Simulation summary

At the PET-OMat-S (machine-learned potential) level, a vanadium-for-Sn substitution in MgGa2SnN4 (I-42m) (1 in 4) shows a substitution energy of -2.00 eV.
According to r2SCAN+SOC, an As-for-P substitution (AsP) in Pd5CdP (P4/mmm) (1 in 4) has a substitution energy of 0.58 eV.
According to DFT-r2SCAN, a Br-for-Se substitution (BrSe) in Cu2SiSe4 (I-42m) (1 in 20) has a substitution energy of -0.53 eV.
According to PET-OMat-S (machine-learned potential), a Cu-for-Pt substitution (CuPt) in RhPt2ZnO6 (Cmmm) (1 in 6) has a substitution energy of 0.47 eV.